| Formula | Case | Method | Remark | Result |
|---|---|---|---|---|
| amorphous-phase HfO2, θ(F) = 6.7 nm⁻² | ligand transfer F* + SiCl2(CH3)2 → Cl* + SiFCl(CH3)2, which hands Cl to a top Hf atom (originally bonded to 5 F and 1 O), 1.19 nm² supercell | RPBE//r2SCAN+rVV10 | r2SCAN+rVV10 missed its lab check on barriers; a higher saddle may lie on the way; one patch of a glass that a learned potential made; the barrier may be largely the molecule's release from another site; the surface is metastable, as it has a lower form | E(TS) − E(adsorbed state) 0.81 eV; transition-state energy relative to the separated reactants 0.98 eV; reverse barrier from the adsorbed products 0.64 eV; overall activation barrier including product desorption (maximum energy increase from any state to a subsequent one) 0.98 eV |
| Si0.5Ge0.5(100)-(2×1), with one F on each dimer atom | etch step (*Ge)2GeF2 + HF(g) → (*Ge)GeF3 + *GeH (HF breaking the Ge-Ge back bond; once the site has reacted with 1 F2), 1.22 nm² cell | ωB97M-V//r2SCAN+rVV10 | r2SCAN+rVV10 missed its lab check on barriers; one random arrangement of the alloy | E(TS) − E(adsorbed state) 2.12 eV; transition-state energy relative to the separated reactants 1.58 eV; backward reaction barrier 1.65 eV |
| H-saturated Si(100)-(2×1) dimer surface, one H per dimer atom | reaction Si-H* + BCl3 → Si-BCl2* + HCl (ligand exchange on a hydrogen-ended surface), 1.18 nm² supercell | rev-vdW-DF2//r2SCAN+rVV10 | not checked against measurements | barrier height referenced to the adsorbed state 1.39 eV; transition-state energy relative to the separated reactants 1.12 eV; reverse barrier from the adsorbed products 0.76 eV; effective energy barrier including the desorption step (largest climb from any state to any later state) 1.39 eV |
| amorphous SiO2 with an OH coverage of 4.1 nm⁻² | etch step (*O)3Si(OH) + HF(g) + H2O(g) → (*O)3SiF + H2O(g) + H2O(g) (HF replacing OH, with H2O as the proton's relay), 1.45 nm² cell, Si site starting with 1.59, 1.61, 1.64 and 1.65 Å bonds to O | HSE06-D3(BJ)//r2SCAN+rVV10 | r2SCAN+rVV10 missed its lab check on barriers; one patch of a glass that a learned potential made; one site of one small amorphous model; the surface is metastable, as it has a lower form | E(TS) − E(adsorbed state) 1.33 eV; transition-state energy relative to the separated reactants 0.03 eV; backward barrier from an intermediate 1.02 eV |
| 4H-SiC(0001) with a single hydrogen atom chemisorbed on each first-layer Si atom | etch step (*C)3SiH + O(g) → (*C)3Si• + OH(g) (O• taking H), cell area 0.98 nm² | r2SCAN+rVV10 | this method missed its lab check on barriers; no saddle was found; on the hexagonally stacked one of this polytype's two terraces; semilocal DFT tends to lower or remove radicals' barriers | reaction barrier relative to the initial structure of the pathway 0.00 eV |
| AlN(0001) surface terminated by NH2 on three quarters of the top Al and by NH3 on the remaining quarter | reaction N-H* + Ru(EtCp)(dmpd) → N-Ru(dmpd)* + EtCpH (Ru(EtCp)(dmpd) = (2,4-dimethylpentadienyl)(ethylcyclopentadienyl)ruthenium), surface cell area 1.00 nm² | HSE06-D3(BJ)//r2SCAN+rVV10 | r2SCAN+rVV10 missed its lab check on barriers; crowded by its periodic images; the polar slab has an unscreened field | surface reaction barrier starting from the adsorbed state 3.70 eV; transition-state energy relative to the separated reactants 2.87 eV |
| fluorinated anatase TiO2(101), with 5.2 terminal F and 5.2 bridging F per nm² | etch step *TiF2 + HCl(g) → *TiF2-Cl + H (on 1 F) (HCl splitting its H-Cl bond), cell area 1.16 nm² | rev-vdW-DF2//r2SCAN+rVV10 | not checked against measurements | E_act (adsorbed reactants → TS) 1.02 eV; transition-state energy relative to the separated reactants 0.84 eV; largest energy rise from any state to a later one on the reaction profile (overall barrier) 1.02 eV |
| organosilicate glass (SiCOH) with 25% of the bridging O atoms replaced by CH2 (Si32C16O48H32 supercell) | reaction Si-C + HF → Si-F + H-C of one molecule with one Si-C bond, at the bond with the lowest TS energy found | PBE0-D3(BJ) on r2SCAN+rVV10 geometries | barely checked against measurements; the glass is a bond-switching model; probably about 0.2 eV too low, to judge by coupled cluster on molecules | energy barrier relative to the most stable pre-reaction complex at the bond 1.68 eV |
| H-covered GaN(0001) | reaction SiH2(g) + H* → SiH3* (insertion in a surface bond) at a surface Ga atom, H on three top atoms in four, 1.05 nm² cell | rev-vdW-DF2//r2SCAN+rVV10 | not checked against measurements | barrier height referenced to the adsorbed state 0.48 eV; backward reaction barrier 1.46 eV |
| a-Si:H supercell of composition H12Si108 (hydrogen atomic fraction 10%) | reaction Si-H + HF → Si-F + H2 of one molecule with one Si-H bond, mean value for 3 representative bonds | rev-vdW-DF2 on r2SCAN+rVV10 geometries | barely checked against measurements; a learned potential made the glass; probably about 0.2 eV too low, to judge by coupled cluster on molecules | energy barrier relative to the most stable pre-reaction complex at the bond 1.29 eV |
| Cu2O(100) with 5.6 bridging OH per nm² (a model of copper's native oxide) | reaction MoOCl4 → MoOCl3* + Cl*, 1.43 nm² cell | HSE06-D3(BJ)//r2SCAN+rVV10 | r2SCAN+rVV10 missed its lab check on barriers; a spin crossing wasn't calculated; an electron probably moves on adsorption; its electronic state is in doubt | surface reaction barrier starting from the adsorbed state 0.62 eV |
| amorphous Al2O3 with 7.2 OH/nm² | reaction O-H* + Mo(cht)(CO)3 → O-Mo(CO)3(cht·H)* (Mo(cht)(CO)3 = tricarbonyl(cycloheptatriene)molybdenum), surface cell area 1.11 nm² | rev-vdW-DF2//r2SCAN+rVV10 | r2SCAN+rVV10 missed its lab check on barriers; a lower path may exist; one patch of a glass that a learned potential made; the slab has a lower form | surface reaction barrier starting from the adsorbed state 1.37 eV; transition-state energy relative to the separated reactants 0.38 eV |
| Cl-covered Ge(110) | reaction GeH4(g) + Cl* → GeH3* + HCl(g) (exchange with a surface group; the two bonds swap partners) at a surface Ge atom, 1.36 nm² cell | r2SCAN+rVV10 | not checked against measurements; includes the strain of a crowded layer | barrier height referenced to the adsorbed state 2.47 eV; transition-state energy relative to the separated reactants 2.27 eV |
| β-Si3N4(0001) surface with 6.0 NH2/nm² and 6.0 NH/nm² | reaction N-HfCl(NH2)2* + NH3 → N-Hf(NH2)3* + HCl (co-reactant's ligand exchange; following N-H* + HfCl4 → N-HfCl3* + HCl and then N-HfCl3* + NH3 → N-HfCl2(NH2)* + HCl and then N-HfCl2(NH2)* + NH3 → N-HfCl(NH2)2* + HCl; the grafted Hf is bonded to one N and three NH2 of the surface), 1.50 nm² supercell | rev-vdW-DF2//r2SCAN+rVV10 | r2SCAN+rVV10 missed its lab check on barriers | barrier height referenced to the adsorbed state 0.85 eV; transition-state energy relative to the separated reactants 0.40 eV; backward barrier from an intermediate 0.86 eV; effective energy barrier including the desorption step (largest climb from any state to any later state) 1.99 eV |
| clean Si(001)-2x1 with its in-plane lattice constant changed by +3.0% | reaction P (second layer) + Si (top layer) → P (top layer) + Si (second layer) (direct exchange between the top two layers; the two bonded atoms swap places directly, with no adatom or vacancy to help), 2.51 nm² supercell | r2SCAN+rVV10 | not checked against measurements; a bare dimer is flat rather than buckled in some state; on this stretched face a flat dimer may be lower | barrier height 1.21 eV; backward reaction barrier 1.95 eV |
| bare TiN(100) slab | reaction pyrrole → C4H4N* + H* (by C-H scission, with the H going to the surface's N), surface cell area 1.16 nm² | RPBE//r2SCAN+rVV10 | r2SCAN+rVV10 missed its lab check on barriers; its electronic state is in doubt | surface reaction barrier starting from the adsorbed state 1.09 eV; transition-state energy relative to the separated reactants 1.34 eV |
| clean ruthenium (0001) surface | reaction Hf(NMe2)4 → Hf(NMe2)3* + NMe2* (Hf(NMe2)4 = tetrakis(dimethylamido)hafnium), surface cell area 1.01 nm² | rev-vdW-DF2//r2SCAN+rVV10 | r2SCAN+rVV10 missed its lab check on barriers; crowded by its periodic images | surface reaction barrier starting from the adsorbed state 0.68 eV; transition-state energy relative to the separated reactants -2.56 eV |
| amorphous InGaZnO4 with 6.9 OH/nm² | reaction O-H* + Ru(EtCp)2 → O-Ru(EtCp)* + EtCpH (Ru(EtCp)2 = bis(ethylcyclopentadienyl)ruthenium) at a full inhibitor layer of (dimethylamino)trimethylsilane (bound by SiMe3(NMe2) + H* → SiC3H9* + C2H7N; 3.4 per nm²), surface cell area 1.16 nm² | optB88-vdW//r2SCAN+rVV10 | not checked against measurements; crowded by its periodic images; from a constrained structure, not a true saddle; one patch of a glass that a learned potential made; the slab has a lower form | surface reaction barrier starting from the adsorbed state 5.14 eV |
| bare WC(0001), ending in W | etch step NF3(g) → F (on 3 W) + NF2 (on 1 W) (NF3 breaking its N-F bond), 0.88 nm² supercell | r2SCAN+rVV10 | not checked against measurements | E(TS) − E(adsorbed state) 0.13 eV; transition-state energy relative to the separated reactants -0.46 eV; backward reaction barrier 3.70 eV; effective activation energy Ea,eff (largest uphill climb from any state to a later one) 0.13 eV |
| clean tungsten (110) surface | reaction C5H13O2Si* + H2O → C5H14O2Si + OH* at a full inhibitor layer of trimethoxy(propyl)silane (bound by Si(nPr)(OMe)3 → SiC5H13O2* + CH2O* + ½ H2; 2.0 per nm²), surface cell area 1.48 nm² | optB88-vdW//r2SCAN+rVV10 | r2SCAN+rVV10 missed its lab check on layers' densities and losses; a higher saddle may lie on the way; the reference surface relaxed to a lower form | surface reaction barrier starting from the adsorbed state 0.35 eV; transition-state energy relative to the separated reactants 0.04 eV |
| pristine Ir(111) surface | reaction Et* + H* → C2H6 (ligand's removal by adsorbed hydrogen; following C2H6 → Et* + H*), 1.02 nm² supercell | rev-vdW-DF2//r2SCAN+rVV10 | not checked against measurements | barrier height 0.64 eV; reverse barrier from the adsorbed products 0.62 eV |
| clean copper (111) surface | reaction HCOOH → O2CH* + H* (by O-H scission), surface cell area 0.88 nm² | RPBE//r2SCAN+rVV10 | r2SCAN+rVV10 missed its lab check on barriers | surface reaction barrier starting from the adsorbed state 0.75 eV; transition-state energy relative to the separated reactants 0.90 eV |
| adsorbate-free NiSi(010) (space group Pnma, shortest lattice parameter b) | etch step HBr(g) → Br (on 2 Ni and 1 Si) + H (on 1 Si) (HBr breaking its H-Br bond), 1.13 nm² supercell | r2SCAN+rVV10 | not checked against measurements; no saddle was found; the barrier from the intact adsorbed state is unknown; the surface is metastable, as it has a lower form | ETS − EIS 0.00 eV |